Q: What does DFT-LDA give for W2GeP [P4mm]?
A: The density of states within about 0.2 eV of the Fermi level is 0.319 states/eV per atom and the mean Fermi velocity is 5.567 10⁵ m/s.

Task: estimate the r2SCAN meta-GGA result for SnCu2S3 [Imm2] (under biaxial strain of -1% in the (001) plane).
Answer: density of states within about 0.2 eV of the Fermi level 0.038 states/eV per atom, energy relative to the unstrained cell 1.050 meV/atom and mean in-plane stress, positive in tension -0.852 GPa

Q: What does r2SCAN meta-GGA give for WLuO4 [Cmmm] (remark: doubtful: a missing or small moment may come from starting with too little spin, or none)?
A: The density of states within about 0.2 eV of the Fermi level is 0.430 states/eV per atom.

Q: What does AM05+SOC give for Cu2PtHf [P4/mmm]?
A: The density of states within about 0.2 eV of the Fermi level is 0.932 states/eV per atom.

Q: What does optB88-vdW give for AgIrCu2 [Pmmm]?
A: The density of states within about 0.2 eV of the Fermi level is 0.936 states/eV per atom and the mean Fermi velocity is 3.360 10⁵ m/s.

Task: estimate the r2SCAN+SOC result for Ag2GeSn [P4/mmm].
Answer: density of states within about 0.2 eV of the Fermi level 0.345 states/eV per atom

Task: estimate the r2SCAN+SOC result for AuAg3La2Si4 [C222] (at 4.5 gigapascals).
Answer: density of states within about 0.2 eV of the Fermi level 0.231 states/eV per atom

Task: estimate the HSE06 hybrid DFT result for MoTi2C [C2/m] (using the Ti2NbC cell parameters).
Answer: density of states within about 0.2 eV of the Fermi level 0.841 states/eV per atom and mean Fermi velocity 3.322 10⁵ m/s

Task: estimate the DFT (PBEsol) result for CoAlSi [P21/m] (at 6 GPa).
Answer: density of states within about 0.2 eV of the Fermi level 0.475 states/eV per atom

Q: What does SG4 give for V3ZrN4 [I4/mmm]?
A: The density of states within about 0.2 eV of the Fermi level is 0.863 states/eV per atom.

Task: estimate the vdW-DF-C09 result for Ga4In2AuAgLa2 [C2] (under biaxial strain of +1.6% in the (001) plane).
Answer: density of states within about 0.2 eV of the Fermi level 0.306 states/eV per atom

Q: What does rVV10 give for WP2 [Cmc21] (under +6.75% shear between [010] and [100])?
A: The density of states within about 0.2 eV of the Fermi level is 0.183 states/eV per atom.